## Zr₂HfN [No. 194]
r2SCAN results
V/N: 17.9 A^3/atom